Calculated properties

We ran r2SCAN+rVV10 on monoclinic TlGaS₂ (space group C2/c, no. 15) and found that its elastic constant C46 is 0.2 GPa.